DFT results

Calculations on a Rh_Zr center in monoclinic ZrO2 (P21/c) (charge 0, spin 1/2, about C1 symmetry, nucleus: O with 1 Rh at 2.07 Å and 3 Zr at 2.17 to 2.29 Å, 2.07 Å from the atom with the most spin) with DFT-HSE06 yield a smallest-magnitude principal value of the ¹⁷O hyperfine tensor of 2.56 MHz, an oxygen-17 hyperfine interaction tensor eigenvalue with the middle absolute value of 3.98 MHz, a ¹⁷O principal hyperfine coupling constant (largest in magnitude) of -5.87 MHz and a core contribution to the ¹⁷O Fermi contact term of 1.13 MHz. With DFT-HSE06, we obtain for the (Zr_Al–Zr_Al) defect complex in α-Al2O3 (R-3c) (charge +1, spin 1/2, about D3 symmetry, nucleus: O with 3 Al at 1.85 to 2.00 Å and 1 Zr at 2.02 Å, 2.02 Å from the atom with the most spin, mean of 6 alike) a smallest-magnitude principal value of the ¹⁷O hyperfine tensor of -0.12 MHz, an oxygen-17 hyperfine interaction tensor eigenvalue with the middle absolute value of 0.14 MHz, a ¹⁷O principal hyperfine coupling constant (largest in magnitude) of -6.12 MHz and a core contribution to the ¹⁷O Fermi contact term of 0.97 MHz. With DFT-HSE06, we obtain for the (Lu_Hf–Cu_i) defect complex in monoclinic HfO2 (P21/c) (charge +1, spin 1/2, about C1 symmetry, nucleus: O with 1 Cu at 1.92 Å and 3 Hf at 2.14 to 2.21 Å, 1.92 Å from the atom with the most spin) a smallest-magnitude principal value of the ¹⁷O hyperfine tensor of -24.0 MHz, an oxygen-17 hyperfine interaction tensor eigenvalue with the middle absolute value of -24.3 MHz, a ¹⁷O principal hyperfine coupling constant (largest in magnitude) of -73.1 MHz and a core contribution to the ¹⁷O Fermi contact term of 13.0 MHz.